First-principles data

HfAl2Ge (space group #139)
functional: DFT (r2SCAN)
bulk elastic modulus: 118 GPa

AgBO2 (space group #9)
functional: DFT (r2SCAN)
ρ: 4.38 g/cm^3
decomposition energy (negative if stable): 63 meV per atom
cohesive energy (E_coh): 5.31 eV atom⁻¹

CaTiAs2 (space group #166)
functional: DFT (r2SCAN)
bulk elastic modulus: 78 GPa

BiInO3 (space group Pna21)
functional: hybrid DFT (HSE06)
magnetic moment per atom: 0.00 μB/atom

ScZr2Bi (space group #63)
functional: DFT (PBEsol)
ρ: 7.72 g/cm^3
decomposition energy (negative if stable): -19 meV per atom
DOS at the Fermi level: 0.90 per eV per atom

ZnIn2SnAs4 (space group #121), O at an interstitial site (O_i)
functional: the study of a defect (r²SCAN+rVV10, against HSE06's band edges)
defect formation enthalpy at mid-gap EF under the growth conditions most favourable to the defect: 1.62 eV
interstitial E_f at EF = Eg/2 (elemental chemical potential): -1.11 eV

Gd2Ni2In (space group #65)
functional: DFT (r2SCAN)
shear modulus of elasticity: 37 GPa
elastic modulus (E): 96 GPa

B2AsP (space group #122), (110) facet
functional: DFT (r2SCAN)
surface energy γ: 1.83 J/m^2

Sr11Cu12MgSc12Se36 (space group Imm2)
functional: hybrid DFT (HSE06)
computed energy band gap: 1.50 eV

Ca3Al3N5 (space group #2), (010) facet
functional: DFT (r2SCAN)
surface energy γ: 1.49 J/m^2

Ba13Nb14O42 (space group #2)
functional: hybrid DFT (HSE06)
maximum on-site magnetic moment: 0.17 Bohr magnetons
magnetization: 0.05 T

ZrTa2C (space group #65)
functional: DFT (r2SCAN)
volume: 16.3 Å³/atom

CaPdTeO6 (space group P-31c)
functional: DFT (r2SCAN)
shear modulus of elasticity: 56 GPa
elastic modulus (E): 145 GPa

Al5Sb3Te3 (space group Pmm2), (110) surface
functional: learned potential, on a structure that it relaxed and DFT didn't
machine-learning force field (MLFF) adsorption energy ΔE_ads of H at a geometry relaxed only with the MLFF: 0.17 eV

Mg8Hg3MoS12 (space group #1)
functional: hybrid DFT (HSE06)
computed energy band gap: 1.17 eV

Y6Bi5Te (space group #12)
functional: r²SCAN+rVV10
volume: 30.8 Å³/atom

Ta2N (space group #164)
functional: DFT (r2SCAN)
volume: 13.3 Å³/atom

ZnGa10O16 (space group #160)
functional: DFT (r2SCAN)
heat of formation: -2.03 eV atom⁻¹

LiGaGe (space group P63mc), (10-10) surface
functional: DFT (r2SCAN)
workfunction: 3.04 eV

Sr2ScCrAsO3 (space group P4/nmm)
functional: DFT (r2SCAN)
heat of formation: -2.58 eV atom⁻¹

Bi4CdTe7 (space group #164)
functional: optB86b-vdW
volume: 33.5 Å³/atom

Hf4TaRu5 (space group P4/mmm)
functional: DFT (r2SCAN)
elongation ratio of the Wulff shape: 1.02
particle flatness (Wulff model): 1
area-weighted mean surface energy from the Wulff construction: 2.445 J/m^2
formation energy of a 5 nm nanoparticle: -0.436 eV atom⁻¹
Wulff shape sphericity Ψ: 0.94

LuSc16In15O48 (space group #146)
functional: r²SCANh
volume: 12.2 Å³/atom

Ag2BeSiSe4 (space group I-4), (110) surface
functional: the study of adsorption in HSE06 (starting from r²SCAN's structures)
remark: at this coverage
HSE06 adsorption energy of H: 0.59 eV

TlPb2Se3 (space group #71), (105) facet
functional: r²SCAN+rVV10
workfunction: 4.85 eV

YPt5Si (space group #123)
functional: DFT (r2SCAN)
magnetic moment per atom: 0.00 μB/atom

Zr3AsTe3 (space group #156)
functional: r²SCAN+rVV10
magnetic moment per atom: 0.00 μB/atom

MgBeO2 (space group #33)
functional: DFT (r2SCAN)
heat of formation: -2.87 eV atom⁻¹

CsTbZnSe3 (space group Cmcm)
functional: hybrid DFT (HSE06)
remark: 4f levels left out
computed energy band gap: 2.99 eV

SrIr2Si2 (space group #139), (001) facet
functional: DFT (r2SCAN)
r²SCAN adsorption energy E_ads of molecularly adsorbed CH4: -0.13 eV

Y3Mg2Os (space group #123)
functional: DFT (r2SCAN)
heat of formation: -0.17 eV atom⁻¹

MnNiP2 (space group Pmc21)
functional: r²SCAN+rVV10
elongation ratio of the Wulff shape: 1.07
particle flatness (Wulff model): 1.034
area-weighted mean surface energy from the Wulff construction: 1.39 J/m^2
formation energy of a 5 nm nanoparticle: -0.382 eV atom⁻¹